First-principles data

crystal	system	theory	remark	mean initial-state ΔEB(O 1s) relative to the same atoms with no defect [eV]
amorphous gallium zinc oxide with an atomic Ga:Zn ratio of 1:1	12 O atoms (those within 4 Å of the defect) at an O vacancy (charge 0; the missing O was bonded to 1 Ga and 3 Zn; nearest metals Zn at 1.5 Å, Ga at 1.7 Å, Zn at 1.8 Å, Zn at 2.5 Å and Ga at 3.3 Å)	r2SCAN	not checked against measurements; a learned potential made the glass	-0.09
amorphous indium zinc oxide with an atomic In:Zn ratio of 1:2	13 non-hydroxyl O atoms (those within 4 Å of the defect) at interstitial H (charge +1; as a hydroxyl; nearest metals Zn at 2.5 Å, Zn at 2.6 Å, In at 2.6 Å, In at 2.6 Å and Zn at 2.8 Å)	r2SCAN	not checked against measurements; a learned potential made the glass; without the cell's charged background, about 0.2 eV higher per unit of positive charge	0.12
amorphous indium zinc oxide with an atomic In:Zn ratio of 1:3	11 non-hydroxyl O atoms (those within 4 Å of the defect) at interstitial H (charge +1; as a hydroxyl; nearest metals Zn at 2.5 Å, Zn at 2.5 Å, Zn at 2.6 Å, Zn at 2.6 Å and Zn at 2.6 Å)	r2SCAN	not checked against measurements; a learned potential made the glass; includes a lasting rearrangement of the glass; without the cell's charged background, about 0.2 eV higher per unit of positive charge	0.00
amorphous In-Zn oxide (In:Zn = 1:5)	12 O atoms (those within 4 Å of the defect) at an O vacancy holding one H (charge +1; as H on metal; the missing O was bonded to 1 In and 4 Zn; nearest metals Zn at 1.8 Å, Zn at 2.2 Å, In at 2.2 Å, Zn at 2.6 Å and Zn at 2.7 Å)	r2SCAN	not checked against measurements; a learned potential made the glass; without the cell's charged background, about 0.2 eV higher per unit of positive charge	-0.12